PBE+D3(BJ) gives MgZnO2 (P3m1) (+3% biaxial strain in the (0001) plane) a relative permittivity ε<sub>r</sub> (electronic contribution, averaged over directions) of 3.828 and a directionally averaged long-wavelength refractive index of 1.956.
LDA predicts that In<sub>4</sub>CdZnSe<sub>8</sub> (C2, No. 5) (uniaxial [001] strain of -0.5%) has a hole effective mass (harmonic mean over directions) of 0.245 m₀.
HSE06@PBE gives CaPbZr2O6 (Pmm2) a computed E<sub>g</sub>^dir of 4.685 eV.
PW91 predicts that NiCoMn<sub>2</sub>Sb<sub>2</sub> (R3m, No. 160) (remark: doubtful: it includes the strain energy of another functional's geometry) has a ΔH<sub>f</sub> of -0.06 eV/atom.
r²SCAN+SOC gives TaP (P-62m, No. 189) an average volume per atom of 17.8 Å³/atom.
PET-OMat-S (machine-learned potential) predicts that double perovskite ReZnBa<sub>2</sub>O<sub>6</sub> has an average volume per atom of 13.8 Å³/atom.
PBE gives IrCo (P6<sub>3</sub>/mmc, No. 194) (remark: not the ground state) a crystallographic density D<sub>x</sub> of 16.13 g cm⁻³, a ⟨d<sub>NN</sub>⟩ of 2.605 angstrom, an a-axis length of 2.665 angstrom, a c-axis lattice parameter of 8.406 angstrom and a ⟨d⟩ from the Ir site to its 12 NNs of 2.635 angstrom.
SevenNet-0 (machine-learned potential) predicts that AlCd2InO5 (P63/mmc) has an average volume per atom of 14.1 Å³/atom.
PBEsol gives B1 LiCl (uniaxial [001] strain of +0.8%) a lowest ω<sub>opt</sub>(Γ) (< 0 if imaginary) of 189.8 cm^-1, a relative permittivity ε<sub>r</sub> (electronic contribution, averaged over directions) of 3.076, a directionally averaged long-wavelength refractive index of 1.754 and a birefringence Δn (n<sub>e</sub> − n<sub>o</sub>) of 0.003. In experiments on unstrained LiCl (rocksalt, Fm-3m), the electronic permittivity is 2.7 (long-wavelength electronic) and the refractive index is 1.66 (single crystal).
LDA gives spinel Sc<sub>2</sub>ZnO<sub>4</sub> an electron effective mass of 0.44 m₀.
PBE predicts that NbLi<sub>2</sub>SbO<sub>6</sub> (R3, No. 146) has a ΔH<sub>f</sub> of -2.10 eV/atom.
PBEsol gives GeSi<sub>2</sub>N<sub>4</sub> (Cc, No. 9) (ε<sub>biax</sub> = +2% in the (001) plane, all other strains zero) an electron effective mass of 0.38 m₀.
RPBE gives Nb a bulk modulus B<sub>0</sub> of 166 GPa. As measured, Nb (Im-3m) has a bulk modulus of 170 GPa (bcc).
r2SCAN gives Zn<sub>3</sub>Hg<sub>5</sub>S<sub>4</sub>Se<sub>4</sub> (Cm, No. 8) a ⟨d⟩ from the Hg site to its 4 NNs of 2.603 angstrom.
rev-vdW-DF2 predicts that LuIn3 (Pm-3m) (remark: doubtful) has an average v<sub>F</sub> of 7.521 10⁵ m/s.
PBEsol predicts that rutile TiO2 (P42/mnm) has an energy relative to the P21/c phase of -4.24 meV atom⁻¹.
PBEsol predicts that SnGe6Si (P3m1) (+1.5% uniaxial strain along [0001]) has an energy relative to the unstrained structure of 2.198 meV atom⁻¹ and a uniaxial stress (tension positive) of 1.942 GPa.
PET-OMat-S (machine-learned potential) gives Pd<sub>5</sub>Sc (F-43m, No. 216) a bulk modulus B<sub>0</sub> of 141 GPa.
PBE predicts that Mo<sub>2</sub>ZnCdO<sub>8</sub> (P2, No. 3) (ε<sub>biax</sub> = -0.8% in the (100) plane) (remark: doubtful) has a hole effective mass (harmonic mean over directions) of 1.098 m₀.
PBE gives a 2D slab of MoWSe<sub>4</sub> (biaxial in-plane strain ε = +3%) a CBM depth below vacuum of 4.00 eV.
r2SCAN predicts that Ta<sub>5</sub>HfC<sub>6</sub> (P-3m1, No. 164) has a ΔH<sub>f</sub> of -0.81 eV/atom.
PBEsol predicts that cubic CaCsBr<sub>3</sub> (remark: without LO-TO splitting) has a highest Γ-point phonon frequency of 207 cm^-1.
rigid-ion Morse (force field) gives normal spinel SnMg<sub>2</sub>O<sub>4</sub> (pressurized to 10 GPa) an average volume per atom of 10.9 Å³/atom.
PET-OMAD-S+D3(BJ) (machine-learned potential) gives Cd3SSeTe (Cm, #8) a Hill-averaged shear modulus G<sub>H</sub> of 13.38 GPa and an E<sub>VRH</sub> of 37.05 GPa.